DFT results

r2SCAN gives the (110) surface of ScBiSe (P4/nmm) (8.1 Å film) a surface energy per unit area of 0.44 J/m2.
optB88-vdW predicts that the (100) face of tetragonal Si1 Ta1 Zr1 (P4/nmm, tetragonal) (5.7 Å slab) (remark: doubtful: it includes the strain energy of another functional's geometry) has a surface energy per unit area of 2.53 J/m2.
r2SCAN predicts that tetragonal Cr1 Ta2 (I4/mmm, tetragonal) has an atomic volume of 15.8 Å^3/atom.
r2SCAN predicts that a neutral vacant Pt site (site 2 of 4) in tetragonal Mg2 Pt9 Sb1 (P4/mmm, tetragonal) (supercell of 24 atoms) has a D(E) averaged from about 0.4 eV below to about 0.4 eV above E_F of 0.569 states/eV per atom.
HSE06+D3 gives a nanosheet of monoclinic Sb3 Sc1 Se4 Te2 (Pm, monoclinic) (1-layer-thick film) (remark: doubtful) an electron affinity (EA) of 3.62 eV.
PBEsol+DMFT gives orthorhombic trivanadium heptoxide (Pmmn, orthorhombic) a largest local d moment surviving at long times in the paramagnet of 0.966 Bohr magnetons and a max. d-shell μ_inst of 1.661 Bohr magnetons.
r2SCAN+SOC predicts that a neutral Au interstitial in Ca2Pt3AuGe4 (P-4m2) (30-atom cell) has a D(E) averaged from about 0.4 eV below to about 0.4 eV above E_F of 0.383 states/eV per atom.
r2SCAN gives rhombohedral Cr1 V4 (R-3m, rhombohedral) a D(E) averaged from about 0.4 eV below to about 0.4 eV above E_F of 1.271 states/eV per atom.
PBEsol predicts that the (110) face of orthorhombic Cs2 Pd3 S4 (Fmmm, orthorhombic) (5.4 Å slab) has a calculated energy gap of 0.23 eV.
PET-MAD-S 1.6 (machine-learned potential) gives monoclinic As2 C2 Nb3 Ti3 (Cm, monoclinic) a shear sound speed (polycrystalline) of 3.630 km s⁻¹ and an elastic Debye temperature θ_D of 496.9 K.
r2SCAN gives a substitutional Sb impurity at the P site (site 2 of 2) in hexagonal As2 P3 Ta5 (P-6m2, hexagonal) (site fraction 1/9) a D(E) averaged from about 0.4 eV below to about 0.4 eV above E_F of 0.164 states/eV per atom.
N12-SX predicts that the (110) surface of TiRhAs (F-43m) (8.2 Å film) has a calculated minimum direct energy gap of 0.645 eV.